First-principles data

1. Mo2IrCu [P4mm, #99]: PET-OMat-S (machine-learned potential) enthalpy of formation 0.1 eV/atom
2. GaAl2N3 [I4/mmm], +2% uniaxial strain along [100]: PET-OMat-S (machine-learned potential) mean phonon thermal conductivity κph at a temperature of 300 K 16.74 W/m·K, phonon thermal conductivity perpendicular to the c-axis at 300 K 18.13 W/m·K, lattice thermal conductivity κL along c at 300 K 13.95 W/m·K, κl,avg (300 K, no isotope scattering) 16.81 W/m·K